According to M11, K2CdO2 (I4/mmm) has a computed smallest direct gap of 8.005 eV.
According to PBEsol, TiZrBSe (P-6m2) (remark: without LO-TO splitting) has a highest zone-center phonon of 562 cm-1.
According to SevenNet-0 (machine-learned potential), Cu<sub>3</sub>Ta (Pm-3m) has a volume of 13.1 Å³/atom.
According to r2SCAN, Ga<sub>2</sub>SrP<sub>2</sub> (P6<sub>3</sub>/mmc) has an electron effective mass of 0.33 m_e.
According to r2SCAN+D3(BJ), ordered InSBr<sub>0.5</sub>I<sub>0.5</sub> (Pmm2) has a lowest optical phonon at the zone centre (negative if imaginary) of 50.85 cm⁻¹.
At the r2SCAN+SOC level, MgSr<sub>2</sub>Sb<sub>2</sub> (Cmc2<sub>1</sub>) (uniaxial [001] strain of -2.4%, laterally clamped) shows an energy relative to the unstrained cell of 2.420 meV/atom and a uniaxial stress, positive in tension of -0.938 GPa.
According to r2SCAN+D3(BJ), ordered AlSe<sub>0.5</sub>S<sub>0.5</sub> (R3m) (lattice fixed to that of Ga<sub>2</sub>SeS) has a mean distance to the nearest neighbour of 2.376 Å and a mean distance from the Al site to its 4 nearest neighbours of 2.423 Å.
According to PBEsol, MoNbTa (I4/mmm) has a bulk modulus of 220 GPa. Experiment gives MoNbTa (bcc, Im-3m) a bulk modulus of 174 GPa (polycrystal, as laser-clad deposit, some gas porosity).
According to r2SCAN, D1a Ni<sub>4</sub>W has a lattice constant a of 5.683 Å, a lattice constant c of 3.515 Å, a density of 12.24 g/cm³ and a mean distance to the nearest neighbour of 2.509 Å. In the lab, it shows a = 5.73 Å (tI10).
According to PBEsol, K<sub>6</sub>B<sub>2</sub>Sb<sub>3</sub>As (P1) has a formation energy of -0.18 eV/atom.
At the r2SCAN level, HfB (P2<sub>1</sub>/m) shows a density of states within about 0.4 eV of the Fermi level of 0.464 states/eV per atom.
At the LDA level, SrGe<sub>2</sub>Cl<sub>6</sub> (C2/m) (remark: doubtful: it includes the strain energy of another functional's geometry) shows a formation energy of -1.50 eV/atom.